First-principles data

| crystal | space group | case | theory | remark | result |
|---|---|---|---|---|---|
| c-ZrO2 (110) slab in vacuum (Fm-3m, 3 cation layers) | - | no adsorbates, symmetry imposed | r²SCAN on r²SCAN+rVV10 geometries | not checked against measurements; keeps its phase only while its symmetry is held | surface energy per unit area (mean of both faces) 1.83 J/m²; energy measured from that of the bulk P21/c monoclinic structure 1555.2 meV per cation; absolute vacuum-level difference between the two surfaces 0.00 eV |
| a free-standing (-101) film of 8 cation layers cut from monoclinic (P21/c) Hf0.5Zr0.5O2 | - | Hf and Zr in alternate planes, with 1 × (O replaced by 2 F) on each face per 35 Å² cell | r²SCAN+rVV10 | not checked against measurements | surface energy per unit area (mean of both faces, relative to the crystal and free HF and H2O at 0 K) 0.47 J/m²; excess energy over the bulk monoclinic (P21/c) polymorph and free HF and H2O molecules at 0 K 128.7 meV per cation; reaction energy ΔEr of the pristine film with HF, releasing H2O, per O replaced by 2 F (negative if favourable) -2.745 eV; absolute vacuum-level difference between the two surfaces 0.00 eV; ionization potential change ΔI compared with the bare slab (bulk valence band top to vacuum level, both faces averaged) 1.96 eV |
| unsupported (-111) nanosheet comprising 5 cationic layers of m-HfO2 (P21/c) | - | H2O adsorbed on both faces, 6 per 44 Å² on each | r²SCAN+rVV10 | this method missed its lab check | surface energy per unit area (mean of both faces, relative to the crystal and free H2O at 0 K) -0.94 J/m²; adsorption energy per H2O relative to the bare film (negative if favorable) -1.109 eV |
| a free-standing (112) film of 6 cation layers cut from anatase (I41/amd) TiO2 | - | at +2% biaxial strain, bare | LDA on r²SCAN+rVV10 geometries | not checked against measurements | surface energy per unit area (mean of both faces, relative to the equally strained crystal) 1.02 J/m²; absolute vacuum-level difference between the two surfaces 0.00 eV |
| free-standing rock-salt (Fm-3m) GaN(110) slab with 12 cation layers | - | pristine surface | r²SCAN+rVV10 | not checked against measurements; it may have no barrier to the lower form; only metastable | surface energy per unit area (mean of both faces) 1.87 J/m²; relative energy (bulk P63mc wurtzite taken as zero) 1112.1 meV per cation; ΔE above the lowest-energy configuration found for the same film 90 meV per cation; absolute vacuum-level difference between the two surfaces 0.00 eV |
| IrSi | Pnma | (101) surface, outer planes as cut: Si/Si/Si/Ir2 at depths of 0.0/1.0/1.5/1.7 Å, axes: 5.6 × 3.3 × 6.3 Å | RPBE//rev-vdW-DF2 | not checked against measurements | surface energy per unit area (at mid-range chemical potentials) 2.14 J/m² |